DFT results

CsIrTe2 (space group P-3m1) / HSE / elastic constant C33 72.89 GPa / elastic constant C44 23.96 GPa / Poisson's ratio (Hill average) 0.252 / longitudinal speed of sound in a polycrystal 3.401 km/s / transverse speed of sound in a polycrystal 1.959 km/s / elastic Debye temperature 206.4 K
LaFeGa5 (space group P4/mmm) / HSE03 (remark: not the ground state; doubtful) / elastic constant C33 155.2 GPa / elastic constant C44 57.37 GPa / Poisson's ratio (Hill average) 0.230 / longitudinal speed of sound in a polycrystal 4.822 km/s / transverse speed of sound in a polycrystal 2.857 km/s / elastic Debye temperature 355.4 K
WVPd4 (space group P4/mmm) / GGA-PBEsol / elastic constant C33 324.6 GPa / elastic constant C44 117.1 GPa / Drude plasma energy (mean over directions) 5.995 eV / Drude plasma energy (in the basal plane) 6.638 eV / Drude plasma energy (along c) 4.440 eV / resistivity times mean free path, ρλ (mean over directions) 7.272 10⁻¹⁶ Ω m²
SrPdZnAl2 (space group I4mm) / HSE / elastic constant C33 98.21 GPa / elastic constant C44 37.36 GPa / Poisson's ratio (Hill average) 0.293 / longitudinal speed of sound in a polycrystal 4.570 km/s / transverse speed of sound in a polycrystal 2.473 km/s / elastic Debye temperature 299.1 K
Ta2CdC (space group P63/mmc) / GGA-PBEsol / elastic constant C33 281.4 GPa / elastic constant C44 102.7 GPa / Poisson's ratio (Hill average) 0.269 / longitudinal speed of sound in a polycrystal 4.884 km/s / transverse speed of sound in a polycrystal 2.746 km/s / elastic Debye temperature 367.4 K
FeIn3 (space group P42/mnm) / GGA-PBEsol / elastic constant C33 117.4 GPa / elastic constant C44 63.38 GPa / Poisson's ratio (Hill average) 0.260 / longitudinal speed of sound in a polycrystal 4.372 km/s / transverse speed of sound in a polycrystal 2.491 km/s / elastic Debye temperature 301.6 K
CaCd7O8 (space group P3m1) / GGA-PBEsol / elastic constant C33 88.93 GPa / elastic constant C44 19.71 GPa / Poisson's ratio (Hill average) 0.422 / longitudinal speed of sound in a polycrystal 4.363 km/s / transverse speed of sound in a polycrystal 1.602 km/s / elastic Debye temperature 214.2 K
GdRhH6 (space group R-3m) / GGA-PBEsol / elastic constant C33 121.8 GPa / elastic constant C44 43.75 GPa / largest spin moment on one atom 6.886 μB / Poisson's ratio (Hill average) 0.242 / longitudinal speed of sound in a polycrystal 4.623 km/s / transverse speed of sound in a polycrystal 2.696 km/s
ordered TiS0.5SeTe0.5 (space group P3m1) / rVV10 / elastic constant C33 43.66 GPa / elastic constant C44 11.45 GPa / Poisson's ratio (Hill average) 0.260
SrMg7O8 (space group P3m1) / GGA-PBEsol / elastic constant C33 130.3 GPa / elastic constant C44 46.65 GPa / Poisson's ratio (Hill average) 0.343 / longitudinal speed of sound in a polycrystal 7.095 km/s / transverse speed of sound in a polycrystal 3.465 km/s / elastic Debye temperature 494.3 K
Ca8AgPd3 (space group P422) / GGA-PBEsol / elastic constant C33 44.15 GPa / elastic constant C44 11.88 GPa / Poisson's ratio (Hill average) 0.330 / longitudinal speed of sound in a polycrystal 3.880 km/s / transverse speed of sound in a polycrystal 1.955 km/s / elastic Debye temperature 217.0 K
Y3RuAl3Sn2 (space group P-62m) / GGA-PBEsol / elastic constant C33 168.3 GPa / elastic constant C44 81.94 GPa / Poisson's ratio (Hill average) 0.228 / longitudinal speed of sound in a polycrystal 5.248 km/s / transverse speed of sound in a polycrystal 3.115 km/s / elastic Debye temperature 370.5 K
ordered Ti0.25Zr0.75S1.25Se0.75 (space group P3m1) / r2SCAN+rVV10 / elastic constant C33 35.41 GPa / elastic constant C44 6.89 GPa / Poisson's ratio (Hill average) 0.252
ScPd2AgGa2 (space group P-3m1) / GGA-PBEsol / elastic constant C33 144.5 GPa / elastic constant C44 38.14 GPa / Poisson's ratio (Hill average) 0.356 / longitudinal speed of sound in a polycrystal 4.555 km/s / transverse speed of sound in a polycrystal 2.156 km/s / elastic Debye temperature 286.8 K
Zr2CrN (space group P-3m1) / r²SCAN / elastic constant C33 188.0 GPa / elastic constant C44 69.43 GPa / highest zone-centre vibration of the computed cell 486.3 cm⁻¹ / largest spin moment on one atom 3.345 μB / Poisson's ratio (Hill average) 0.196 / longitudinal speed of sound in a polycrystal 5.830 km/s
Ag3BiS4 (space group I-42m) / GGA-PBEsol / elastic constant C33 69.59 GPa / elastic constant C44 17.52 GPa / Poisson's ratio (Hill average) 0.415 / longitudinal speed of sound in a polycrystal 3.694 km/s / transverse speed of sound in a polycrystal 1.411 km/s / elastic Debye temperature 165.2 K